Calculated properties

RPBE//rev-vdW-DF2 run on the reaction (Cp)* → cyclo[CCHCHCHCH]* + H* on N/Ti-terminated TiN(100) finished: activation energy from the adsorbed reactant = 2.21 eV
optB88-vdW//rev-vdW-DF2 run on elementary step SiH2OCH(CH3)2* → SiHOCH(CH3)2* + H* over the silicon-terminated (021) facet of C49-phase TiSi2 (axis convention a < c < b) (remark: the same calculation in rev-vdW-DF2 missed its lab check) finished: activation energy from the adsorbed reactant = 0.52 eV
rev-vdW-DF2 run on SiBr2(CH3)2* dissociation to SiBr(CH3)2* + Br* at the (110) surface of molybdenum (remark: this method missed its lab check; the barrier may be too low, as DFT didn't follow the whole path) finished: activation energy from the adsorbed reactant = 0.15 eV, apparent activation barrier, referenced to the gas-phase reactant = -0.80 eV
RPBE//rev-vdW-DF2 run on the reaction CH3CH* → CH2CH* + H* on Al/Ir-terminated IrAl(110) finished: activation energy from the adsorbed reactant = 0.67 eV
rev-vdW-DF2 run on loss of the cyclic CH2CHCHCHCHCH ligand from adsorbed Ru(cyclo-CH2CHCHCHCHCH) to the Ru(10-11) surface, leaving Ru* (remark: this method missed its lab check; the barrier may be too low, as DFT didn't follow the whole path) finished: activation energy from the adsorbed reactant = 0.59 eV
r2SCAN+rVV10//rev-vdW-DF2 run on reaction Rh(MeCp)(chd)* → Rh(cyclo[CH2CHCHCHCHCH])(MeCp)* + H* on Rh(111), chd: 1,3-cyclohexadiene (remark: the same calculation in rev-vdW-DF2 missed its lab check; the slab's lower magnetic state isn't used) finished: activation energy from the adsorbed reactant = 0.77 eV, apparent activation barrier, referenced to the gas-phase reactant = -0.96 eV
rev-vdW-DF2 run on HN(CH3)2* dissociation to CH3NHCH2* + H* at the (0001) surface of cobalt (remark: this method missed its lab check) finished: activation energy from the adsorbed reactant = 0.85 eV, apparent activation barrier, referenced to the gas-phase reactant = -0.25 eV
RPBE//rev-vdW-DF2 run on COOH* → CO* + OH* step on the Ni-terminated (100) facet of δ-Ni2Si, indexed with b < a < c finished: activation energy from the adsorbed reactant = 0.23 eV